First-principles data

According to r²SCAN, intermetallic MgScTi (P4/nmm, no. 129) (on the lattice of MgScZr) has a ρλ figure of merit for c-axis transport of 33.76 10⁻¹⁶ Ω m².
At the r²SCAN level, Sr3ZnIn2 (P4/mmm) (on the lattice of Sr3MgIn2) shows a ρλ figure of merit for c-axis transport of 15.17 10⁻¹⁶ Ω m².
At the r²SCAN level, scandium zirconium gallium carbide (Sc2ZrGaC) (P4/mmm, no. 123) shows a ρλ figure of merit for c-axis transport of 16.32 10⁻¹⁶ Ω m².
At the PBEsol level, YGa2Ge2 (P-3m1) (remark: doubtful) shows a ρλ figure of merit for c-axis transport of 35.86 10⁻¹⁶ Ω m².
According to r²SCAN, intermetallic Nb2Cu (P4/nmm, no. 129) has a ρλ figure of merit for c-axis transport of 14.56 10⁻¹⁶ Ω m².
According to r²SCAN, intermetallic CdGa (P-6m2, no. 187) has a ρλ figure of merit for c-axis transport of 8.989 10⁻¹⁶ Ω m².
At the r²SCAN level, calcium titanium boride (CaTiB4) (P6/mmm, no. 191) shows a ρλ figure of merit for c-axis transport of 18.74 10⁻¹⁶ Ω m².
According to r²SCAN, intermetallic Ca2ScAg3 (P4/mmm, no. 123) has a ρλ figure of merit for c-axis transport of 15.06 10⁻¹⁶ Ω m².
At the PBEsol level, cadmium boride (Cd2B) (P-3m1, no. 164) (on the lattice of Mg2B) shows a ρλ figure of merit for c-axis transport of 11.32 10⁻¹⁶ Ω m².
According to r²SCAN, Zr2Au2GaAl (P-6m2) has a ρλ figure of merit for c-axis transport of 9.408 10⁻¹⁶ Ω m².
According to r²SCAN, As2 Nb1 Si2 Zr1 (P4mm, no. 99) (on the lattice of TiNbSi2As2) has a ρλ figure of merit for c-axis transport of 47.29 10⁻¹⁶ Ω m².
According to PBEsol, yttrium gallium nitride (Y3GaN) (Pm-3m, no. 221) (-0.8% uniaxial strain along [001]) has a ρλ figure of merit for c-axis transport of 22.66 10⁻¹⁶ Ω m², a strain energy of 0.818 meV/atom and a uniaxial stress σ (positive in tension) of -1.614 GPa.